When the gas-phase reaction BH2OH → BHOH + H is calculated with a collision-limit estimate on ωB97M-V//PBE0-D3(BJ) with Lindemann falloff (remark: not checked against measurements), the log10 of the upper-bound rate coefficient in s⁻¹ (300 °C, 100 Pa N2 buffer gas) is -26.1.
We ran a collision-limit estimate on PBE0-D3(BJ) with Lindemann falloff on the gas-phase reaction Si(CH3)3(N(C(CH3)(NCH(CH3)2))(CH(CH3)2)) → Si(CH3)3(N(C(CH3)(NCHCH3))(CH(CH3)2)) + CH3 (remark: not checked against measurements) and found that its log10 of the upper-bound rate coefficient in s⁻¹ (300 °C, 100 Pa N2 buffer gas) is -6.8.
We ran a collision-limit estimate on PBE0-D3(BJ) with Lindemann falloff on the gas-phase reaction CH3C(CH3)O → CH3C(CH2)O + H (remark: not checked against measurements) and found that its log10 of the upper-bound rate coefficient in s⁻¹ (300 °C, 100 Pa N2 buffer gas) is -18.4.
We ran a collision-limit estimate on CCSD(T)//PBE0-D3(BJ) with Lindemann falloff on the gas-phase reaction AlHI2 → AlI2 + H (remark: not checked against measurements) and found that its log10 of the upper-bound rate coefficient in s⁻¹ (300 °C, 100 Pa N2 buffer gas) is -17.7.
When the gas-phase reaction IrCl(CO)3 → Ir(CO)3 + Cl is calculated with a collision-limit estimate on ωB97M-V//PBE0-D3(BJ) with Lindemann falloff (remark: not checked against measurements), the log10 of the upper-bound rate coefficient in s⁻¹ (300 °C, 100 Pa N2 buffer gas) is -18.5.
We ran a collision-limit estimate on ωB97M(2)//PBE0-D3(BJ) with Lindemann falloff on the gas-phase reaction Al(CH3CH(CH2)CH3)2(acac) → Al(CH3CH(CH2)CH3)(acac) + CH3CH(CH2)CH3 (acac: acetylacetonate) (remark: not checked against measurements) and found that its log10 of the upper-bound rate coefficient in s⁻¹ (300 °C, 100 Pa N2 buffer gas) is -8.2.
When the gas-phase reaction SiH2I2 → SiH2I + I is calculated with a collision-limit estimate on ωB97M(2)//PBE0-D3(BJ) with Lindemann falloff (remark: not checked against measurements), the log10 of the upper-bound rate coefficient in s⁻¹ (300 °C, 100 Pa N2 buffer gas) is -13.3.
When the gas-phase reaction AlH2(CH2CHCH2) → AlH2 + CH2CHCH2 is calculated with a collision-limit estimate on ωB97M(2)//PBE0-D3(BJ) with Lindemann falloff (remark: not checked against measurements), the log10 of the upper-bound rate coefficient in s⁻¹ (300 °C, 100 Pa N2 buffer gas) is -8.4.
We ran a collision-limit estimate on ωB97M-V//PBE0-D3(BJ) with Lindemann falloff on the gas-phase reaction CH2CCHC(CH2)OH → CH2C(OH)CHCCH + H (remark: not checked against measurements) and found that its log10 of the upper-bound rate coefficient in s⁻¹ (300 °C, 100 Pa N2 buffer gas) is -15.1.
We ran a collision-limit estimate on PBE0-D3(BJ) with Lindemann falloff on the gas-phase reaction NiCl2 → NiCl + Cl (remark: not checked against measurements) and found that its log10 of the upper-bound rate coefficient in s⁻¹ (300 °C, 100 Pa N2 buffer gas) is -22.8.
When the gas-phase reaction Co(CO)3(NO) → Co(CO)3 + NO is calculated with a collision-limit estimate on r²SCAN-D4//PBE0-D3(BJ) with Lindemann falloff (remark: not checked against measurements; the program warned about an electronic state), the log10 of the upper-bound rate coefficient in s⁻¹ (300 °C, 100 Pa N2 buffer gas) is -5.2.
We ran a collision-limit estimate on ωB97M(2)//PBE0-D3(BJ) with Lindemann falloff on the gas-phase reaction MoF4 → MoF3 + F (remark: not checked against measurements) and found that its log10 of the upper-bound rate coefficient in s⁻¹ (300 °C, 100 Pa N2 buffer gas) is -23.4.
We ran a collision-limit estimate on PBE0-D3(BJ) with Lindemann falloff on the gas-phase reaction SiI2(CH3)2 → SiI(CH3)2 + I (remark: not checked against measurements) and found that its log10 of the upper-bound rate coefficient in s⁻¹ (300 °C, 100 Pa N2 buffer gas) is -11.1.
We ran a collision-limit estimate on r²SCAN-D4//PBE0-D3(BJ) with Lindemann falloff on the gas-phase reaction cyclo[C(CH3)(SiCl3)CHCHCHCH] → MeCp + SiCl3 (remark: not checked against measurements) and found that its log10 of the upper-bound rate coefficient in s⁻¹ (300 °C, 100 Pa N2 buffer gas) is -3.4.
When the gas-phase reaction N(CH3)3 → N(CH3)2 + CH3 is calculated with a collision-limit estimate on PBE0-D3(BJ) with Lindemann falloff (remark: not checked against measurements), the log10 of the upper-bound rate coefficient in s⁻¹ (300 °C, 100 Pa N2 buffer gas) is -9.0.
When the gas-phase reaction Sc(Me-amd)Cp2 → Sc(CH3)Cp2 + CH3NCNCH3 (Me-amd: N,N'-dimethylacetamidinate) is calculated with transition-state theory on PBE0-D3(BJ) with Lindemann falloff (remark: the same calculation in ωB97M-V missed its lab check on main-group rates; the saddle lies below the separated products; a bond opens before this saddle, over an unknown barrier), the log10 of the upper-bound rate coefficient in s⁻¹ (300 °C, 100 Pa N2 buffer gas) is -9.3.
We ran a collision-limit estimate on ωB97M-V//PBE0-D3(BJ) with Lindemann falloff on the gas-phase reaction MoH2Cp2 → MoHCp2 + H (remark: not checked against measurements) and found that its log10 of the upper-bound rate coefficient in s⁻¹ (300 °C, 100 Pa N2 buffer gas) is -8.0.
We ran a collision-limit estimate on ωB97M(2)//PBE0-D3(BJ) with Lindemann falloff on the gas-phase reaction AlH2(hfac) → AlH2 + hfac (hfac: hexafluoroacetylacetonate) (remark: not checked against measurements) and found that its log10 of the upper-bound rate coefficient in s⁻¹ (300 °C, 100 Pa N2 buffer gas) is -32.3.
When the gas-phase reaction CH3CCH → CH2CCH + H is calculated with a collision-limit estimate on CCSD(T)//PBE0-D3(BJ) with Lindemann falloff (remark: not checked against measurements), the log10 of the upper-bound rate coefficient in s⁻¹ (300 °C, 100 Pa N2 buffer gas) is -18.3.
When the gas-phase reaction TiI3 → TiI2 + I is calculated with a collision-limit estimate on ωB97M(2)//PBE0-D3(BJ) with Lindemann falloff (remark: not checked against measurements), the log10 of the upper-bound rate coefficient in s⁻¹ (300 °C, 100 Pa N2 buffer gas) is -12.5.
We ran a collision-limit estimate on r²SCAN-D4//PBE0-D3(BJ) with Lindemann falloff on the gas-phase reaction Al(CH3CH(CH2)CH3)2(hfac) → Al(CH3CH(CH2)CH3)(CH3CHCH2)(hfac) + CH3 (hfac: hexafluoroacetylacetonate) (remark: not checked against measurements) and found that its log10 of the upper-bound rate coefficient in s⁻¹ (300 °C, 100 Pa N2 buffer gas) is -2.2.
We ran a collision-limit estimate on CCSD(T)//PBE0-D3(BJ) with Lindemann falloff on the gas-phase reaction Al(CH3)2Cl → Al(CH3)2 + Cl (remark: not checked against measurements) and found that its log10 of the upper-bound rate coefficient in s⁻¹ (300 °C, 100 Pa N2 buffer gas) is -30.2.
When the gas-phase reaction SiCl3OC(CH3)(CHC(CH3)(O)) → SiCl3OC(CH3)(CHC(CH2)(O)) + H is calculated with a collision-limit estimate on CCSD(T)//PBE0-D3(BJ) with Lindemann falloff (remark: not checked against measurements), the log10 of the upper-bound rate coefficient in s⁻¹ (300 °C, 100 Pa N2 buffer gas) is -18.7.
We ran a collision-limit estimate on CCSD(T)//PBE0-D3(BJ) with Lindemann falloff on the gas-phase reaction HfI4 → HfI3 + I (remark: not checked against measurements) and found that its log10 of the upper-bound rate coefficient in s⁻¹ (300 °C, 100 Pa N2 buffer gas) is -15.9.
We ran a collision-limit estimate on ωB97M(2)//PBE0-D3(BJ) with Lindemann falloff on the gas-phase reaction Hdmpd → CH3C(CH3)CHCCH2 + CH3 (Hdmpd: 2,4-dimethyl-1,3-pentadiene, dmpd: 2,4-dimethylpentadienyl) (remark: not checked against measurements) and found that its log10 of the upper-bound rate coefficient in s⁻¹ (300 °C, 100 Pa N2 buffer gas) is -14.6.
We ran a collision-limit estimate on PBE0-D3(BJ) with Lindemann falloff on the gas-phase reaction Al(C2H5)2(CH3) → Al(C2H5)(CH2)(CH3) + CH3 (remark: not checked against measurements) and found that its log10 of the upper-bound rate coefficient in s⁻¹ (300 °C, 100 Pa N2 buffer gas) is -11.6.
When the gas-phase reaction CH3C(O)CHO → OCHCO + CH3 is calculated with a collision-limit estimate on CCSD(T)//PBE0-D3(BJ) with Lindemann falloff (remark: not checked against measurements), the log10 of the upper-bound rate coefficient in s⁻¹ (300 °C, 100 Pa N2 buffer gas) is -13.3.
We ran a collision-limit estimate on PBE0-D3(BJ) with Lindemann falloff on the gas-phase reaction Al(C2H5)2(CH3O) → Al(C2H5)(CH3O)(CH2) + CH3 (remark: not checked against measurements) and found that its log10 of the upper-bound rate coefficient in s⁻¹ (300 °C, 100 Pa N2 buffer gas) is -12.0.
When the gas-phase reaction Ir(MeCp)(chd) → Ir(MeCp) + chd (chd: 1,3-cyclohexadiene) is calculated with a collision-limit estimate on r²SCAN-D4//PBE0-D3(BJ) with Lindemann falloff (remark: not checked against measurements; the products need a change of spin), the log10 of the upper-bound rate coefficient in s⁻¹ (300 °C, 100 Pa N2 buffer gas) is -20.0.
We ran a collision-limit estimate on ωB97M-V//PBE0-D3(BJ) with Lindemann falloff on the gas-phase reaction CH3NCCH2 → CH2CN + CH3 (remark: not checked against measurements) and found that its log10 of the upper-bound rate coefficient in s⁻¹ (300 °C, 100 Pa N2 buffer gas) is -4.4.
We ran a collision-limit estimate on ωB97M-V//PBE0-D3(BJ) with Lindemann falloff on the gas-phase reaction CF3CHO → CF3CO + H (remark: not checked against measurements) and found that its log10 of the upper-bound rate coefficient in s⁻¹ (300 °C, 100 Pa N2 buffer gas) is -18.2.
We ran a collision-limit estimate on ωB97M(2)//PBE0-D3(BJ) with Lindemann falloff on the gas-phase reaction SiCl2 → SiCl + Cl (remark: not checked against measurements) and found that its log10 of the upper-bound rate coefficient in s⁻¹ (300 °C, 100 Pa N2 buffer gas) is -29.5.